Simulation summary

DFT-LDA gives Ge3Si (space group C2/m) (+3% uniaxial strain along [001], other dimensions held) (remark: without LO-TO splitting) a top optical phonon of 450 cm⁻¹.